compound, space group, theory, states at the Fermi level [per eV per atom]
Pd₂V₅Ti, P4̄m2, r²SCAN, 0.97
AuY₄PSe₂, P2/m, r²SCAN, 0.50
Ca2Ag2F7, C2/m, r²SCAN, 0.26
AlLa₂Ge₂, C2/m, r²SCAN, 0.31
Bi₃Pd₅Ca₂, Cmc2₁, r²SCAN, 0.37
Pd₉Fe₂Cr, P4/mmm, r²SCAN, 0.78
Y3Fe6Co2Ni, R-3m, r²SCAN, 0.61
InPdTe, F4̄3m, r²SCAN, 0.45
Fe₅SrP₃, Cmcm, r²SCAN, 0.50
La3RuAl, P-1, r²SCAN, 0.60
Ir₃Ru₂, C2/c, r²SCAN, 0.92
Ni₅YP₂, Immm, r²SCAN, 0.72
Ga₅Fe₂Hf₄, P2/m, r²SCAN, 0.49
Y₆Ge₂C, P2₁/c, r²SCAN, 0.59
Ga₄Ru₃Sc, Pmma, r²SCAN, 0.40
BaSrMg2In2, P-3m1, r²SCAN, 0.45
Ga₂MgLa₄, R3̄m, r²SCAN, 0.94
MgCaSr, P4/nmm, r²SCAN, 1.02
Al₅Cu₅La₂, Pmmm, r²SCAN, 0.32
Sn₄Ag₂La₃, C2/m, r²SCAN, 0.36
TiMn2B4, Immm, r²SCAN, 0.26
AlFe₆Ge, P4/mmm, r²SCAN, 0.55
Ni2AgSi4, R-3m, r²SCAN, 0.22
SrPt12B6, R-3m, r²SCAN, 0.30